Calculated properties

ScTi$_2$W$_4$C$_7$ (R-3m, No. 166)
functional: r²SCAN
density: 10.90 g cm⁻³
ΔE vs. competing phases: 7 meV/atom
cohesive energy E$_c$: 7.54 eV atom⁻¹
N(E$_F$): 0.25 per eV per atom

Zn$_4$VS$_5$ (P1, No. 1)
functional: r²SCAN
density: 3.93 g cm⁻³
ΔE vs. competing phases: 130 meV/atom
cohesive energy E$_c$: 3.45 eV atom⁻¹

La10Os7Ir3Si10 (P21)
functional: r²SCAN
density: 9.16 g cm⁻³
ΔE vs. competing phases: 77 meV/atom
cohesive energy E$_c$: 6.22 eV atom⁻¹
N(E$_F$): 0.57 per eV per atom

Na$_4$Ag$_2$Se (I-42d, No. 122)
functional: r2SCAN+rVV10
density: 3.74 g cm⁻³
ΔE vs. competing phases: 240 meV/atom
cohesive energy E$_c$: 2.25 eV atom⁻¹

Ba$_2$HfTe$_4$ (Pbam, No. 55)
functional: r2SCAN+rVV10
density: 6.08 g cm⁻³
ΔE vs. competing phases: 75 meV/atom
cohesive energy E$_c$: 4.56 eV atom⁻¹

ordered In$_2$Se$_{1.5}$S$_{1.5}$ (P3m1, No. 156)
functional: r2SCAN+rVV10
density: 5.11 g cm⁻³
ΔE vs. competing phases: 16 meV/atom
cohesive energy E$_c$: 3.50 eV atom⁻¹

TiMoN$_2$ (P-6m2, No. 187)
functional: r²SCAN
density: 7.26 g cm⁻³
ΔE vs. competing phases: 77 meV/atom
cohesive energy E$_c$: 6.14 eV atom⁻¹
N(E$_F$): 0.26 per eV per atom

HgSc7N7 (P4/mmm)
functional: r²SCAN
density: 5.19 g cm⁻³
ΔE vs. competing phases: 106 meV/atom
cohesive energy E$_c$: 6.07 eV atom⁻¹
N(E$_F$): 0.03 per eV per atom

ordered W$_6$PoSe$_{5.5}$S$_{5.5}$ (P31m, No. 157)
functional: r2SCAN+D4
density: 8.73 g cm⁻³
ΔE vs. competing phases: 44 meV/atom

SrZrSb (I4/mmm, No. 139)
functional: r2SCAN+rVV10
density: 5.69 g cm⁻³
ΔE vs. competing phases: 130 meV/atom
cohesive energy E$_c$: 4.41 eV atom⁻¹
N(E$_F$): 0.76 per eV per atom

Ti3GeSiN6 (P21/m)
functional: r²SCAN
density: 4.78 g cm⁻³
ΔE vs. competing phases: 56 meV/atom
cohesive energy E$_c$: 6.00 eV atom⁻¹
N(E$_F$): 0.24 per eV per atom

RhBiSb (P2$_1$/c, No. 14)
functional: r²SCAN
density: 10.21 g cm⁻³
ΔE vs. competing phases: -11 meV/atom
cohesive energy E$_c$: 3.80 eV atom⁻¹
N(E$_F$): 0.09 per eV per atom

SbTeSe (C2/m)
functional: r2SCAN+rVV10
density: 5.93 g cm⁻³
ΔE vs. competing phases: 25 meV/atom
cohesive energy E$_c$: 2.84 eV atom⁻¹

La$_{12}$Ce$_4$OTe$_{31}$ (Cm, No. 8)
functional: r²SCAN
density: 6.61 g cm⁻³
cohesive energy E$_c$: 4.46 eV atom⁻¹

Hf$_2$CuAl$_3$ (P6$_3$/mmc, No. 194)
functional: r²SCAN
density: 8.46 g cm⁻³
ΔE vs. competing phases: 5 meV/atom
cohesive energy E$_c$: 5.06 eV atom⁻¹
N(E$_F$): 0.53 per eV per atom

CaTiN$_2$ (P4/nmm, No. 129)
functional: r²SCAN
density: 3.58 g cm⁻³
cohesive energy E$_c$: 5.73 eV atom⁻¹

Zr4Tl2C2N (R-3m)
functional: r²SCAN
density: 9.11 g cm⁻³
cohesive energy E$_c$: 6.16 eV atom⁻¹
N(E$_F$): 0.299 per eV per atom

Ca$_3$MnN$_3$ (P6$_3$/m, No. 176)
functional: r²SCAN
density: 3.25 g cm⁻³
ΔE vs. competing phases: 24 meV/atom
cohesive energy E$_c$: 4.43 eV atom⁻¹

PbTe23S11O80(SO4) (P1)
functional: r2SCAN+rVV10
density: 4.73 g cm⁻³
ΔE vs. competing phases: 20 meV/atom
cohesive energy E$_c$: 4.04 eV atom⁻¹

Bi$_3$AsO$_6$ (P-1, No. 2)
functional: r²SCAN
density: 8.03 g cm⁻³
cohesive energy E$_c$: 3.96 eV atom⁻¹

Ni$_5$AlGe$_3$ (P6$_3$/mcm, No. 193)
functional: r²SCAN
density: 8.21 g cm⁻³
ΔE vs. competing phases: 169 meV/atom
cohesive energy E$_c$: 4.47 eV atom⁻¹
N(E$_F$): 0.42 per eV per atom

ordered Sr$_{0.5}$Ca$_{0.5}$Sn$_3$ (R-3m, No. 166)
functional: r²SCAN
density: 6.05 g cm⁻³
ΔE vs. competing phases: 70 meV/atom
cohesive energy E$_c$: 3.26 eV atom⁻¹
N(E$_F$): 0.42 per eV per atom

ordered Ga$_{0.5}$Al$_{1.5}$O$_3$ (Cm, No. 8)
functional: r²SCAN
density: 4.26 g cm⁻³
ΔE vs. competing phases: 17 meV/atom
cohesive energy E$_c$: 6.05 eV atom⁻¹

CsNa2Ba2H5Cl2 (I4/mmm)
functional: r²SCAN
density: 3.47 g cm⁻³
ΔE vs. competing phases: 17 meV/atom
cohesive energy E$_c$: 2.85 eV atom⁻¹

BiMg2ScO6 (R3)
functional: GGA-PBEsol
density: 5.69 g cm⁻³
ΔE vs. competing phases: 27 meV/atom

La2Cu6Ti7TaO24 (R-3)
functional: r²SCAN
density: 6.14 g cm⁻³
ΔE vs. competing phases: 51 meV/atom
cohesive energy E$_c$: 6.16 eV atom⁻¹
N(E$_F$): 0.35 per eV per atom

Y$_4$PdGa$_{12}$ (Im-3m, No. 229)
functional: r²SCAN
density: 6.83 g cm⁻³
ΔE vs. competing phases: -2 meV/atom
cohesive energy E$_c$: 3.86 eV atom⁻¹
N(E$_F$): 0.19 per eV per atom

TiTa6Fe6 (R-3m)
functional: r²SCAN
density: 12.88 g cm⁻³
ΔE vs. competing phases: 3 meV/atom
cohesive energy E$_c$: 6.29 eV atom⁻¹
N(E$_F$): 0.73 per eV per atom

Ti$_4$AgGa$_7$Al$_4$ (Pmmm, No. 47)
functional: r²SCAN
density: 5.97 g cm⁻³
ΔE vs. competing phases: 28 meV/atom
cohesive energy E$_c$: 3.88 eV atom⁻¹
N(E$_F$): 0.34 per eV per atom

Y$_4$ON (P2$_1$/m, No. 11)
functional: revTPSS
density: 5.39 g cm⁻³
N(E$_F$): 0.71 per eV per atom

LiScNiSn (F-43m, No. 216)
functional: r²SCAN
density: 6.12 g cm⁻³
ΔE vs. competing phases: -56 meV/atom
cohesive energy E$_c$: 4.01 eV atom⁻¹

Sc$_2$ZrGe$_5$Te (Pmmn, No. 59)
functional: r²SCAN
density: 6.16 g cm⁻³
ΔE vs. competing phases: 67 meV/atom
cohesive energy E$_c$: 4.61 eV atom⁻¹
N(E$_F$): 0.35 per eV per atom